DFT results

HfO2 [Pca21], vacancy of O, charge +1, spin 1/2, on the O site with 3 Hf at a mean 2.10 Å, about C1 symmetry, nucleus: Hf with 6 O at 2.03 to 2.18 Å, 3.9 Å from the atom with the most spin by DD-PBE0 on HSE06 geometries (remark: the electron may be partly the host's own) → atomic spin population (Voronoi partitioning) 0.183 electrons
amorphous Ti42C17N41 with one Ti atom replaced by In, averaged over sites by r2SCAN meta-GGA (remark: not checked against measurements; a learned potential made the glass; some hops end in hardly any well; sites were chosen for an easy hop of the host's atom) → migration barrier into a neighboring Ti vacancy 0.46 eV
first intermediate in the aqueous cleavage of the Ge-Ge bond of Ge(GeH3)(OH)2-GeH3 (a cluster model of germanium) by water, 3 further explicit waters, in pure water, associative path; at this point: adduct by B3LYP-D4/C-PCM → distance between the central Ge and the leaving Ge 2.442 angstrom
Ru [P63/mmc, No. 194], random distribution of Al on the Ru sublattice, 3.1 defects per 100 lattice sites, static lattice, directionally averaged by PBEsol + Kubo-Greenwood (remark: not checked against measurements) → residual resistivity ρ_0 20.2 uOhm cm, residual resistivity per unit defect concentration 6.5 μΩ cm per % of sites
silanol-terminated SiO2 (α-cristobalite, (101) face) with 4.9 single ≡Si–OH sites per nm², C atom (in CHNO; bonded to O and N, and to O of the surface) of reacted HNCO (turned into CH2NO2 (with OH from the slab, on Si)), surface coverage 0.61 nm⁻² by r2SCAN ΔSCF on r2SCAN+rVV10 geometries (remark: its lab check passed, but had no case like this; other products may be lower) → C 1s XPS peak position on a binding-energy scale zeroed at the adsorbate-free surface's vacuum level and calibrated with one measured line 295.55 eV
the gas-phase dissociative ionization e⁻ + Mo(NtBu)2(NMe2) → Mo(NtBu)2 + NMe2⁺ + 2 e⁻ by PBE0-D3(BJ)//ωB97X-D3(BJ) (remark: not checked against measurements; a ground state's spin is unsure; the ion is taken intact, though it has a lower isomer) → thermochemical threshold E_th(0 K) 12.23 eV
CH3 adsorbed on Al/Rh-terminated RhAl(110) by r2SCAN+rVV10//rev-vdW-DF2 (remark: the same calculation in rev-vdW-DF2 missed its lab check) → adsorption energy, with more negative values meaning stronger binding -1.90 eV, formation energy ΔE_f with respect to gaseous CH4 and H2 0.44 eV
gas-phase reaction WF5(NHMe) → WF5 + NHMe by a collision-limit estimate on ωB97M-V//PBE0-D3(BJ) (remark: not checked against measurements) → log10 k_∞ (s⁻¹), upper bound, 200 °C -13.2, log10 k_∞ (s⁻¹), upper bound, 300 °C -7.4, log10 k_∞ (s⁻¹), upper bound, 400 °C -3.3
bare Pnma-NiSi(010) (shortest cell edge along b), Cl atom (in ClSi; bonded to Si) of reacted SiCl2 (split into ClSi (on Ni and Si) and Cl (on Si)), surface coverage 0.89 nm⁻² by PBEsol ΔSCF on r2SCAN+rVV10 geometries (remark: not checked against measurements; the thin slab distorts; the surface is metastable, as it has a lower form; other products may be lower) → ΔE_B(Cl 2p3/2) relative to Si-bonded Cl in SiCl2 gas with the surface's pre-adsorption work function added -2.87 eV
monoclinic (P21/c) Hf0.5Zr0.5O2 with Ge on 6.25% of the cation sites, clamped to the polar phase's (001) plane at +2% biaxial strain, in its own lowest orientation, one quasi-random Hf15Zr15Ge2O64 cell by r2SCAN+rVV10 → mean atomic charge of Ge from Bader analysis 2.52 e, mean atomic charge of Hf from Bader analysis 2.72 e, mean atomic charge of Zr from Bader analysis 2.69 e, mean atomic charge of O from Bader analysis -1.35 e
solid Zn(C11H25NPSe)2 (C11H25NPSe has SMILES CC(C)N=P([Se-])(C(C)(C)C)C(C)(C)C), molecular crystal, space group P21 by r2SCAN-D4//rev-vdW-DF2 (remark: the same calculation in rev-vdW-DF2 missed its lab check on differences between like compounds) → static-lattice sublimation energy 132.2 kJ mol⁻¹, enthalpy change on sublimation at 298 K 130.0 kJ mol⁻¹, change in D4 dispersion energy on sublimation (static, gas minus crystal) 94.4 kJ mol⁻¹
Ir4Si5 deposition via 4 IrF6(g) + 11 SiH3CH3(g) → Ir4Si5(s) + 6 SiF4(g) + 11 H2(g) + 11 CH4(g) by ωB97M-V with measured sublimation enthalpies and rev-vdW-DF2's formation energy of the solid (remark: this method missed its lab check) → ΔH(298 K) of reaction -70.69 eV